Computed values

According to rev-vdW-DF2, Al(CH3CH(CH2)CH3)2I(ad) → Al(CH3CH(CH2)CH3)2(ad) + I(ad) on Al3Ti(110) (Al-terminated) (remark: this method missed its lab check; no saddle, as the path falls straight to the products; further bonds break past the saddle; the top lies below the separated reactants or products) has an energy of the proposed path's top above the adsorbed reactant of -0.08 eV and an energy of the proposed path's top relative to the gas-phase reactant of -1.56 eV. According to RPBE//r²SCAN+rVV10, the reaction SiH2Cl2(g) → SiHCl2* + H* (dissociative adsorption; SiHCl2 goes to the P atom and H to the Si atom) at the two atoms of one dimer (bare Si and bare P) on clean silicon (001) surface with a 2×1 reconstruction (2.36 nm² cell) (remark: not checked against measurements) has an adsorption energy before reaction (negative if bound) of 0.21 eV and a reaction energy (from the separated reactants to the product) of -0.72 eV. At the r²SCAN on r²SCAN+rVV10 geometries level, a Hf atom (in C6H15HfO3; bonded to 3 O, and to 2 O of the surface) of the adsorbed product of the step O-H* + Hf(OEt)4 → O-Hf(OEt)3* + EtOH on low-cristobalite SiO2 (101) facet terminated by single silanols at 4.9/nm² (coverage 0.61 per nm²) (remark: the product may have lower forms) shows a Bader charge of Hf (ground state) of 2.59 e, a Bader charge of Hf (with the core hole, counting its charge) of 2.74 e and an adsorbate's gain of Bader electrons with the core hole (which overstates the charge transfer) of 0.25. According to r²SCAN+rVV10, the reaction Ru(tmm)(CO)3 → Ru(tmm)(CO)2* + CO* (Ru(tmm)(CO)3 = tricarbonyl(trimethylenemethane)ruthenium) at a full inhibitor layer of pivalic acid (bound by tBuCOOH → C5H9O2* + ½ H2; 3.8 per nm²), less one molecule per cell, on bare Ru(0001) (1.57 nm² cell) (remark: not checked against measurements; the inhibitors move aside, over an unknown barrier; the top may be a constrained point on the way into the layer) has a transition-state energy (relative to the separated reactants) of 0.00 eV and a shift of the transition-state energy by the inhibitor (inhibited less uninhibited surface, each at its best site) of 3.93 eV. According to HSE06, an O-O dimer formed by self-trapped holes (peroxide, defect charge +2) in an amorphous oxide with cation ratio In:Ga:Zn = 10:1:1 (Fermi level at the conduction band minimum, against the perfect film) (remark: a learned potential made the glass; not checked against measurements, and a related check on crystals missed) has a standard deviation over sites at the top of the valence band of the formation energy (charge +2) of 0.26 eV. According to B2GP-PLYP-D3(BJ)//ωB97X-D3(BJ), the gas-phase dissociative ionization e⁻ + AlCl2(OiPr) → AlCl2 + OiPr⁺ (rearranged) + 2 e⁻ (remark: not checked against measurements) has a thermochemical threshold energy at 0 K of 10.53 eV. At the r²SCAN with semicore states level, a Zn atom (bonded to 4 O at 1.94 to 2.00 Å) in low-density amorphous InGaZnO4 (5.53 g/cm³) (defect-free, quenched sample 1) (remark: such values missed their lab check; a learned potential made the glass) shows a quadrupole coupling C_Q of ⁶⁷Zn of 16.0 MHz. According to LDA, Si-alloyed polar Pca2₁ Hf0.5Zr0.5O2 with Si on 6.25% of cation sites ((001) film at -3% biaxial strain, one quasi-random Hf15Zr15Si2O64 cell, uniform polarization reversal through the tetragonal structure) (remark: not checked against measurements) has a switching barrier of 78.0 meV per formula unit, an energy of the reversed state relative to the start, with the dopants left in place of 18.8 meV per formula unit and a spontaneous polarization (half the charge switched along c) of 58.7 μC/cm². At the scalar-relativistic MP2 level, a free pair of neutral argon and antimony atoms (lowest electronic state found, spin-unrestricted) (remark: unlike r2SCAN's) shows a net number of unpaired spins (2.4 Å apart) of 3. According to r²SCAN+rVV10, zinc blende AlN with Gd on 4.17% of the cation sites (stress-free, one quasi-random Al46Gd2N48 cell) (remark: not checked against measurements) has a lattice constant a of 4.405 Å. According to a mean-field microkinetic model on optB88-vdW//rev-vdW-DF2 (worse than guessing on published processes), thermal ALD of CoSi2 on Si-terminated CoSi2(111) from Co(iPr-amd)2, then SiH2Cl2 (doses: 10 Pa for 2 s then 100 Pa for 10 s, with 5 s purges, iPr-amd: N,N'-diisopropylacetamidinate) (remark: this model missed its lab check; growth from the precursor alone may be false; the precursor already loosens a ligand as it lands; the model has no sink for the precursor's carbon, so any that stays limits growth; some by-products' volatility is assumed; saturation is unsure, as dense layers rebuild the surface; no growth of CoSi2, with solid C favoured; that may be false, as this functional puts deposition too far uphill; not yet steady) has a net Co growth per cycle (100 °C) of 0.0054 atoms/nm², a net Si growth per cycle (100 °C) of 0.00 atoms/nm², a net Co growth per cycle (200 °C) of 0.00 atoms/nm² and a net Si growth per cycle (200 °C) of 0.0096 atoms/nm². According to r²SCAN+rVV10, MeOH adsorbed on Si(111), with one H on each top Si atom (coverage 0.87 per nm², intact) has a deformation energy of the surface of 0.01 eV, a deformation energy of the adsorbate of 0.00 eV, an interaction energy of the deformed adsorbate and surface of -0.20 eV, a nonlocal dispersion term of the adsorption energy of -0.12 eV, a zero-point energy change on adsorption of 0.02 eV and a highest harmonic wavenumber of the adsorbate of 3787 cm-1. According to PBE0-D3(BJ), gaseous YCp3(C2H4) has a dipole moment of 2.07 D, a HOMO energy of -5.48 eV, a calculated HOMO-LUMO gap of 4.52 eV, a zero-point energy of 801.9 kJ/mol, a standard entropy at 298 K of 571 J/(mol K) and a harmonic wavenumber of the strongest infrared band of 794 cm-1. At the PBE0-D3(BJ)//ωB97X-D3(BJ) level, the gas-phase ion-pair formation e⁻ + GeMe2F → GeMe2⁺ + F⁻ + e⁻ (remark: not checked against measurements) shows a thermochemical threshold energy at 0 K of 8.86 eV. At the r²SCAN-D4/SMD//B3LYP-D4 level, the aqueous reaction HF + In(OH)2(NHInF(OH)(H2O))(H2O) → In(OH)2(NH2)(H2O) + InF2(OH)(H2O) (undissociated molecules at 1 mol/L in pure water, no explicit solvent) (remark: checked against only a few measurements; the continuum hydrates HF too weakly) shows a Gibbs energy of reaction at 25 °C of -29.7 kJ/mol. According to r²SCAN ΔSCF, an O atom (of a hydroxyl; neighbours Zn at 1.98 Å (which has 4 O), In at 2.16 Å (5 O), Zn at 2.33 Å (4 O); H at 1.014 Å; 1.01 Å from the defect) at an O vacancy holding two H (charge +2; as one H on metal and a hydroxyl; the missing O was bonded to 1 In and 2 Zn; nearest metals Zn at 1.9 Å, In at 2.2 Å, Zn at 2.4 Å, In at 3.1 Å and Zn at 3.6 Å) in amorphous In-Ga-Zn oxide (In:Ga:Zn = 2:1:3) (remark: a learned potential made the glass; without the cell's charged background, about 0.2 eV higher per unit of positive charge) has a core-level O 1s binding-energy shift (relative to its element's mean in the defect-free film) of 1.14 eV. At the r2SCAN level, an O atom (bonded to 4 In; 3.58 Å from the defect) at interstitial H (charge -1; as a hydroxyl; nearest metals In at 2.5 Å, In at 2.5 Å, In at 2.8 Å, In at 3.0 Å and In at 3.1 Å) in a-InGaO (In:Ga = 3:1) (remark: not checked against measurements; a learned potential made the glass; it may ionize in a larger cell; metals trap two of the electrons, and in HSE06 such forms are almost never as stable as charge +1; includes a lasting rearrangement of the glass; without the cell's charged background, about 0.2 eV higher per unit of positive charge; with the core hole its sign may differ) shows an initial-state O 1s binding-energy shift (relative to its element's mean in the defect-free film) of -0.09 eV and an initial-state O 1s binding-energy shift (relative to the same atom without the defect) of 0.07 eV. According to rev-vdW-DF2, the SiCl adsorbate on Ni(111) has a shortest bond from adsorbate Si to surface Ni of 2.18 Å and a Si-Cl bond length within the adsorbate of 2.05 Å. At the PBEsol on HSE06 geometries level, V_{O}–H_{i} in hafnon (HfSiO4) (charge 0, spin 1/2, about Cs symmetry, nucleus: Si with 1 H at 1.47 Å and 3 O at 1.62 Å, 3.18 Å from the atom with the most spin) (remark: this charge is never the stable one; the isotropic part lacks core polarization) shows an isotropic ²⁹Si hyperfine coupling a of -330 MHz and an axial ²⁹Si hyperfine coupling b (A∥ = a + 2b) of -9.15 MHz. According to HSE06 (partly with r²SCAN force constants) + T-matrix and Boltzmann transport, C_{P} in zinc-blende BP (F-43m) (charge -1, no free-carrier scattering, 1e20 defects/cm³) (remark: the same calculation in r2SCAN missed its lab check on dopants that give free carriers; from a small supercell, whose images affect the defect strongly) has a mean phonon-defect scattering rate (1.5 THz) of 0.012 ns⁻¹, a mean phonon-defect scattering rate (2 THz) of 0.039 ns⁻¹, a mean phonon-defect scattering rate (3 THz) of 0.19 ns⁻¹, a mean phonon-defect scattering rate (4 THz) of 0.59 ns⁻¹, a mean phonon-defect scattering rate (6 THz) of 3.8 ns⁻¹ and a mean phonon-defect scattering rate (8 THz) of 21 ns⁻¹. At the r2SCAN level, Ge on Si's site next to O on C's site in 4H-SiC (P63mc) (4H polytype, charge 0, C1 symmetry) shows a mean distance from O to 2 Si neighbours (for the defect's O) of 1.674 Å and a net spin moment of 0 μB. According to r²SCAN+rVV10, the reaction Cl* + H* → HCl(g) (recombinative desorption) at the two atoms of one dimer (Ge-Cl and Ge-H) on otherwise H-terminated Si(001)-(2×1) (2.36 nm² cell) (remark: this method missed its lab check on barriers; no saddle was found) has an activation barrier of 2.21 eV. According to RPBE//rev-vdW-DF2, surface-bound (CH3)3CN on the (110) facet of molybdenum (1.12 nm² cell) (remark: not checked against measurements; a forced packing, past saturation) has a mean formation energy per adsorbate (4.5 per nm², against CH4(g), NH3(g) and H2(g)) of 4.20 eV. At the r2SCAN level, an added nitrogen atom in amorphous Ta4N5 (in one cell, at the most stable site, with nearby atoms Ta 1.98, Ta 1.99, Ta 2.05, Ta 2.07 Å away) (remark: a learned potential made the glass) shows a Bader charge of N of -1.60 e, a rough partial volume of N of 7.8 Å³ and a largest displacement of a host atom (one of N) of 0.22 Å. At the HSE06 level, a single H substituting for one O in amorphous Ga–Zn oxide of composition Ga:Zn = 5:1 (mean over 5 sites with 2 Ga + 1 Zn around the site) (remark: a learned potential made the glass; not checked against measurements) shows a lowest single-hop barrier (charge +1, from H on metal to a hydroxyl) of 1.43 eV. At the PBEsol on HSE06 geometries level, the model's only Si atom bonded to three O and one H in the amorphous SiO2 in a stack of SiO2 on Si(001) (remark: atoms' shifts narrowly missed their lab check; one small model of the interface; the frozen core made Si's shifts 12% too large in test molecules; includes this model's interface dipole) shows an initial-state Si 2p binding-energy shift (relative to the mean line inside the Si) of 0.91 eV. According to B2GP-PLYP-D3(BJ)//ωB97X-D3(BJ), the gas-phase EI fragmentation pathway InCl3(AsH3) + e⁻ → [InCl3]⁺ + AsH3 + 2e⁻ (remark: not checked against measurements) has a thermochemical threshold energy at 0 K of 11.69 eV. At the PBE0-D3(BJ) level, the gas-phase reaction CuCp(C2Me2) → CuCp + butyne (C2Me2: 2-butyne, butyne: 2-butyne) shows a Cu-C distance to the leaving ligand in the reactant of 1.958 Å, a total Wiberg-Mayer bond order to the leaving ligand of 0.70, a Bader charge on the leaving ligand in the reactant of -0.03 e and an electronic dissociation energy to unrelaxed fragments of 216 kJ/mol. At the LDA level, wurtzite GaN with Mg on 8.33% of the cation sites and O on 8.33% of the anion sites (stress-free, one quasi-random Ga44Mg4N44O4 cell, uniform polarization reversal through the layered hexagonal structure) (remark: the same calculation in r2SCAN+rVV10 missed its lab check; real films switch at far lower fields) shows an intrinsic coercive field from the path's steepest slope (forward) of 38.7 MV/cm and an intrinsic coercive field from the path's steepest slope (backward) of 38.7 MV/cm. According to rev-vdW-DF2, CH3F* → CH3* + F* on the Si-terminated TaSi2(10-12) surface (remark: this method missed its lab check) has an activation barrier from the adsorbed reactant of 0.74 eV and an energy of the transition state relative to the gas-phase reactant of 0.53 eV. According to HISS, O_i in a-In-Ga-O (In:Ga = 2:1) (at a site where it rests at charge 0 as a peroxide ion, with O bonded to Ga at 1.90 Å, In at 2.28 Å, and O bonded to Ga at 1.89 Å, In at 2.48 Å) (remark: a learned potential made the glass; not checked against measurements, and a related check on crystals missed; a single hole may be bound too weakly; one site in one model; a lower form of another sort isn't counted) has a transition level below conduction band (0/-1) of 0.40 eV, a transition level below conduction band (-1/-2) of 1.67 eV, a transition level above valence band (0/-1) of 2.92 eV and a transition level above valence band (-1/-2) of 1.65 eV. At the transition-state theory with Eckart tunneling on ωB97M-V//ωB97X-D3(BJ) level, the gas-phase reaction Ru(dmpd)2 + Si(OH)4 → Ru(OSi(OH)3)(dmpd) + Hdmpd (second reactant: a molecular model of a silanol, in a model with no Si-H; surface modeled: silica; Hdmpd: 2,4-dimethyl-1,3-pentadiene, dmpd: 2,4-dimethylpentadienyl) (remark: not checked against measurements; part of the path wasn't followed, so the barrier may be higher) shows a log10 of the rate constant in cm³ molecule⁻¹ s⁻¹ (100 °C, high-pressure limit) of -24.0, a log10 of the rate constant in cm³ molecule⁻¹ s⁻¹ (200 °C, high-pressure limit) of -22.2, a log10 of the rate constant in cm³ molecule⁻¹ s⁻¹ (300 °C, high-pressure limit) of -21.1 and a log10 of the rate constant in cm³ molecule⁻¹ s⁻¹ (400 °C, high-pressure limit) of -20.3.